Simulation summary

| formula | system | theory | remark | shift in adsorption energy vs. the clean surface (positive if weaker) [eV] |
|---|---|---|---|---|
| Mo(CH2CHCH2)Cp(CO)2 adsorbed on Mo(110) precovered with 4.6 H per nm² | periodic surface cell of 1.75 square nanometres | RPBE//rev-vdW-DF2 | the same calculation in rev-vdW-DF2 missed its lab check on clean surfaces; a bond is so stretched that an adsorbate may be little more than its pieces; an adsorbed state may be short-lived; it may split as it lands | 0.10 |
| N2H4 adsorbed on Ru(0001) precovered with 0.6 cymene per nm² | 1.59 nm² cell, cymene: p-cymene | r2SCAN+rVV10//rev-vdW-DF2 | the same calculation in rev-vdW-DF2 missed its lab check on clean surfaces; the clean surface's cell may differ in width | 0.29 |
| Rh(CH₂CHCH₂)₃ on CH₂CHCH₂/Rh(111) at a precoverage of 1.9 CH₂CHCH₂/nm² | periodic surface cell of 1.57 square nanometres | rev-vdW-DF2 | this method missed its lab check on clean surfaces; it may split as it lands; it binds differently on the clean surface | 0.20 |
| Ni(acac)2 adsorbed on Ni/Si-terminated NiSi(111) precovered with 1.3 acac per nm² | 1.54 nm² cell, acac: acetylacetonate | optB88-vdW//rev-vdW-DF2 | the same calculation in rev-vdW-DF2 missed its lab check on clean surfaces; it binds differently on the clean surface | 0.52 |
| Ni(Me-amd)2 adsorbed on Al/Ni-terminated NiAl(110) precovered with 4.9 CN per nm² | 1.64 nm² cell, Me-amd: N,N'-dimethylacetamidinate | optB88-vdW//rev-vdW-DF2 | the same calculation in rev-vdW-DF2 missed its lab check on clean surfaces; it binds differently on the clean surface | 0.13 |
| NH₂ on Ir(111) in the presence of preadsorbed acac (1.9 ligands/nm²) | 1.61 nm² cell, acac: acetylacetonate | rev-vdW-DF2 | this method missed its lab check on clean surfaces; the clean surface's cell may differ in width | 0.16 |
| N(CH₃)₂ adsorbed on the silicon-terminated (112) face of tetragonal MoSi₂ already carrying 15.7 silicon adatoms per square nanometer | periodic surface cell of 1.65 square nanometres | rev-vdW-DF2 | this method missed its lab check on clean surfaces; the surface itself rearranges; the layer rearranges into a lower form than its reference; the search may have missed a lower arrangement of the layer; the layer is metastable; the clean surface's cell may differ in width | -0.35 |
| AlH3(N(CH3)3) adsorbed on Al-terminated RuAl(100) precovered with 16.7 O per nm² | 1.07 nm² cell | rev-vdW-DF2 | this method missed its lab check on clean surfaces; the surface itself rearranges; the layer rearranges into a lower form than its reference; an adsorbed state may be short-lived; it may split as it lands; the layer has a lower arrangement that the search missed; it binds differently on the clean surface | 1.77 |
| adsorbed HCl on Al₃Sc(111) (mixed Al/Sc termination, Cl precoverage 8.6 nm⁻²) | periodic surface cell of 1.16 square nanometres | optB88-vdW//rev-vdW-DF2 | the same calculation in rev-vdW-DF2 missed its lab check on clean surfaces; an adsorbed state may be short-lived; it binds differently on the clean surface | 0.16 |